With r²SCAN+SOC, we obtain for trigonal NaYCdF₆ (No. 143) a SOC-induced valence-band spin splitting of 11 meV and a conduction-band spin splitting Δc of 0.00 meV.
With r²SCAN+SOC, we obtain for Cs4ZnH6 (Cm) a SOC-induced valence-band spin splitting of 24 meV and a conduction-band spin splitting Δc of 9 meV.
With r²SCAN+SOC, we obtain for monoclinic Bi₂Te₂Se (No. 11) a SOC-induced valence-band spin splitting of 0.00 meV, a k-linear spin-splitting coefficient of the valence band of 0.00 eV Å, a conduction-band spin splitting Δc of 0.00 meV and a spin-splitting coefficient α for conduction electrons of 0.00 eV Å.
Calculations on orthorhombic CdC₂H₃PO₃·H₂O (No. 31) with r²SCAN+SOC yield a SOC-induced valence-band spin splitting of 0.00 meV and a conduction-band spin splitting Δc of 0.00 meV.
Calculations on orthorhombic YTeCl (No. 59) with r²SCAN+SOC yield a SOC-induced valence-band spin splitting of 0.00 meV, a k-linear spin-splitting coefficient of the valence band of 0.00 eV Å, a conduction-band spin splitting Δc of 0.00 meV and a spin-splitting coefficient α for conduction electrons of 0.00 eV Å.
Calculations on Na2LiPaSe4 (P2/m) with r²SCAN+SOC yield a SOC-induced valence-band spin splitting of 0.00 meV, a k-linear spin-splitting coefficient of the valence band of 0.00 eV Å, a conduction-band spin splitting Δc of 0.00 meV and a spin-splitting coefficient α for conduction electrons of 0.00 eV Å.
With r²SCAN+SOC, we obtain for Na6O(AsO4)Cl (F-43m) a SOC-induced valence-band spin splitting of 2 meV and a conduction-band spin splitting Δc of 0.00 meV.
Calculations on monoclinic Zn₃PI₂Br (No. 6) with r²SCAN+SOC yield a SOC-induced valence-band spin splitting of 0.00 meV, a k-linear spin-splitting coefficient of the valence band of 0.07 eV Å, a conduction-band spin splitting Δc of 0.00 meV and a spin-splitting coefficient α for conduction electrons of 0.06 eV Å.
With r²SCAN+SOC, we obtain for NaCaBiF6 (P3) a SOC-induced valence-band spin splitting of 0.00 meV and a conduction-band spin splitting Δc of 190 meV.
Calculations on monoclinic Tl₄ThSe₄ (No. 12) with r²SCAN+SOC yield a SOC-induced valence-band spin splitting of 0.00 meV, a k-linear spin-splitting coefficient of the valence band of 0.00 eV Å, a conduction-band spin splitting Δc of 0.00 meV and a spin-splitting coefficient α for conduction electrons of 0.00 eV Å.
With r²SCAN+SOC, we obtain for monoclinic Pb₆LaO₇Cl (No. 12) a SOC-induced valence-band spin splitting of 0.00 meV, a k-linear spin-splitting coefficient of the valence band of 0.00 eV Å, a conduction-band spin splitting Δc of 0.00 meV and a spin-splitting coefficient α for conduction electrons of 0.00 eV Å.
Calculations on monoclinic C₁₀H₈I₂N₂O₂Pb (No. 15) with r²SCAN+SOC yield a SOC-induced valence-band spin splitting of 0.00 meV, a k-linear spin-splitting coefficient of the valence band of 0.00 eV Å, a conduction-band spin splitting Δc of 0.00 meV and a spin-splitting coefficient α for conduction electrons of 0.00 eV Å.
Calculations on triclinic C₁₂H₂₄Br₂FeN₂₄O₆ (No. 2) with r²SCAN+SOC yield a SOC-induced valence-band spin splitting of 0.00 meV, a k-linear spin-splitting coefficient of the valence band of 0.00 eV Å, a conduction-band spin splitting Δc of 0.00 meV and a spin-splitting coefficient α for conduction electrons of 0.00 eV Å.
Calculations on SrIr2As2 (P3221) with r²SCAN+SOC yield a SOC-induced valence-band spin splitting of 81 meV and a conduction-band spin splitting Δc of 130 meV.
With r²SCAN+SOC, we obtain for monoclinic Ag₂(NH₃)(N₅)₂ (No. 14) a SOC-induced valence-band spin splitting of 0.00 meV, a k-linear spin-splitting coefficient of the valence band of 0.00 eV Å, a conduction-band spin splitting Δc of 0.00 meV and a spin-splitting coefficient α for conduction electrons of 0.00 eV Å.
Calculations on monoclinic CsAlCr₂O₈ (No. 12) with r²SCAN+SOC yield a SOC-induced valence-band spin splitting of 0.00 meV, a k-linear spin-splitting coefficient of the valence band of 0.00 eV Å, a conduction-band spin splitting Δc of 0.00 meV and a spin-splitting coefficient α for conduction electrons of 0.00 eV Å.